Calculated properties

MACE-MPA-0+D3(BJ) (machine-learned potential) predicts that PbCdBr2I2 (C2/m, #12) has a ΔH_f of -1.04 eV atom⁻¹.
PBEsol gives Zr2InGa (P4/mmm) a ΔH_f of -0.50 eV atom⁻¹.
r²SCAN predicts that CaYIr3Rh (R3m, #160) has a ΔH_f of -0.70 eV atom⁻¹.
PET-OMat-S (machine-learned potential) gives K2ThSnSeS3 (Pm, #6) a ΔH_f of -1.37 eV atom⁻¹.
HSE06 gives PtCd5 (P-6m2, #187) (remark: doubtful: it includes the strain energy of another functional's geometry) a ΔH_f of -0.10 eV atom⁻¹.
PET-OMAD-S (machine-learned potential) gives Al6NP4As (P3m1, #156) a ΔH_f of -0.51 eV atom⁻¹.
LAK gives NbV2Mn3Al6 (Imm2, #44) (remark: doubtful: it includes the strain energy of another functional's geometry) a ΔH_f of -0.07 eV atom⁻¹.
HSE06 gives FeCu2Ga4 (I4/mmm, #139) (remark: doubtful: a missing or small moment may come from starting with too little spin, or none) a ΔH_f of 0.10 eV atom⁻¹.